Calculated properties

crystal; system; method; remark; result
reaction SiC* → C* + Si* on Ni-terminated δ-Ni2Si(100) (axes b < a < c); -; rev-vdW-DF2; "not checked against measurements; the surface itself rearranges"; reaction energy with each species adsorbed separately -0.02 eV
isolated Cu adatom at an Mn-alloyed B-type step edge on Cu(111) (Mn in alternate edge sites); -; transition-state theory on r²SCAN+rVV10 with PBEsol's prefactor; "this method missed its lab check on barriers; the added element's arrangement is assumed"; per-path rate constant for adatom hopping on the terrace at 25 °C 8.6e+10 s⁻¹
bare Co(0001); "reaction CoCp2 → C10H9Co* + H* (by C-H scission; CoCp2 = bis(cyclopentadienyl)cobalt), 0.84 nm² cell"; r²SCAN+rVV10; -; "Bader net atomic charge of the reacting Co at the saddle point 0.02 e; Bader net atomic charge of the reacting C at the saddle point -0.22 e; Bader net atomic charge of the reacting H at the saddle point -0.04 e"
chromium–mercury neutral-atom pair in isolation; lowest electronic state found, spin-unrestricted; scalar-relativistic r²SCAN; -; "⟨S²⟩(R = 0.3 Å) 0.00; ⟨S²⟩(R = 0.35 Å) 0.00; ⟨S²⟩(R = 0.4 Å) 0.00; ⟨S²⟩(R = 0.45 Å) 0.00; ⟨S²⟩(R = 0.5 Å) 0.00; ⟨S²⟩(R = 0.6 Å) 2.09"
amorphous InZnO_x (In/Zn = 1/1); "O atom (neighbours Zn at 1.96 Å (which has 4 O), Zn at 2.08 Å (4 O), In at 2.19 Å (6 O), In at 2.30 Å (4 O); 3.78 Å from the defect) at an O vacancy (charge +1; the missing O was bonded to 1 In and 2 Zn; nearest metals Zn at 1.8 Å, In at 2.0 Å, Zn at 2.3 Å, Zn at 3.4 Å and Zn at 3.5 Å)"; DFT (r2SCAN); "a learned potential made the glass; this form is never the stable one in HSE06"; "local s spin magnetization inside the PAW sphere 0.004 electrons; p component of the local spin magnetization in the PAW sphere 0.052 electrons"
amorphous multicomponent oxide with In, Ga and Zn cations in a mole ratio of 1:3:2; Ga atom (bonded to 4 O at 1.80 to 1.85 Å), defect-free, quenched sample 2; DFT (r2SCAN); "such values missed their lab check; a learned potential made the glass"; "C_Q (e²qQ/h) of ⁷¹Ga -13.2 MHz; EFG asymmetry parameter η 0.80"
clean W(110) surface; "reaction HfI4 → HfI3* + I* at a full inhibitor layer of acetic acid (bound by AcOH → C2H3O2* + ½ H2; 7.4 per nm²), less one molecule per cell,, 1.48 nm² cell, gas at 10 Pa"; transition-state theory on rev-vdW-DF2//r²SCAN+rVV10; "not checked against measurements; the inhibitors move aside, over an unknown barrier; the product can fall back, so it assumes a further step that takes 1 s; with estimated vibrations"; "log10 of net reaction events per site per second at 150 °C, disregarding competing reactions -28.8; log10 of net reaction events per site per second at 250 °C, disregarding competing reactions -26.0; log10 of net reaction events per site per second at 350 °C, disregarding competing reactions -24.1"
(110) facet of CsCl-type RuSi, Ru/Si-terminated, with adsorbed CH₃C; 0.97 nm² cell; r²SCAN+rVV10//rev-vdW-DF2; "not checked against measurements; a forced packing, past saturation"; "mean reaction energy per adsorbate for forming the adlayer from CH₄(g) and H₂(g), at 11.3 nm⁻² 2.90 eV; mean reaction energy per adsorbate for forming the adlayer from CH₄(g) and H₂(g), at 12.3 nm⁻² 3.19 eV"
gaseous SiHF2Cl; name: chlorodifluorosilane; PBE0-D3(BJ)//ωB97X-D3(BJ); "this method's mean absolute error is over its lab check's limit; the ion is at best metastable"; adiabatic electron affinity (EA_a) -0.03 eV
gas-phase ion-pair formation e⁻ + SiF3(NMe2) → SiF3⁻ + NMe2⁺ + e⁻; -; ωB97M-V//ωB97X-D3(BJ); "not checked against measurements; a ground state's spin is unsure; the ion is taken intact, though it has a lower isomer"; thermodynamic energy threshold E_thr at 0 K 10.85 eV
removal of OCH₂CF₃ from gaseous InCl₂(OCH₂CF₃) to leave InCl₂; -; ωB97M-V//ωB97X-D3(BJ); not checked against measurements; bond dissociation energy at 0 K 3.14 eV
gaseous TiOCl; name: chlorooxotitanium; ωB97X-D3(BJ); -; zero-point vibrational energy (ZPVE) 0.099 eV
SiH₄ adsorbed on hydroxylated monoclinic ZrO₂(001) with 7.5 × 10¹⁴ bridging OH per cm²; coverage 0.93 per nm², intact; r²SCAN+rVV10; -; "surface distortion energy 0.01 eV; energy cost of distorting the adsorbate from its free geometry to its adsorbed geometry 0.01 eV; E_int between the deformed adsorbate and surface -0.35 eV; E_ads,nl (nonlocal dispersion part of the adsorption energy) -0.17 eV; change in zero-point energy upon adsorption 0.04 eV; highest adsorbate harmonic frequency 2261 cm⁻¹"
Si(100)-(2×1), with one Br on each dimer atom; etch step (*Si)2(*SiBr)SiBr + HBr(g) → (*Si)2SiBr2 + *SiHBr (HBr breaking the Si-Si dimer bond), 1.18 nm² cell; HSE06-D3(BJ)//r²SCAN+rVV10; r2SCAN+rVV10 missed its lab check on barriers; "activation energy from the adsorbed state 2.04 eV; ETS relative to the separated reactants 1.81 eV; transition-state energy relative to the final state, ETS − EFS 1.41 eV; overall barrier (largest rise from any state to a later one) 2.04 eV"
amorphous SiO₂ with 4.1 × 10¹⁴ Si-CH₃ groups/cm²; etch step (*O)2Si(CH3)2 + HF(g) → (*O)SiF(CH3)2 + *OH (HF breaking the Si-O back bond), at the Si that starts bonded to O at 1.64, O at 1.65, C at 1.84 and C at 1.85 Å, whose 1.65 Å bond breaks, 1.45 nm² cell; r²SCAN+rVV10; "this method missed its lab check on barriers; may include the release of crowding strain; one patch of a glass that a learned potential made; one site of one small amorphous model"; "activation energy from the adsorbed state 1.29 eV; ETS (relative to separated reactants) 0.85 eV; back-reaction barrier 1.18 eV"
zinc monoxide; indium dopant on a zinc site (InZn), with the pure elements as reservoirs; rev-vdW-DF2 with HSE06 band edges; not checked against measurements; "ΔHf (EF = E_VBM + Eg/2) -0.34 eV; favored charge state for the Fermi level at the gap center 1 e"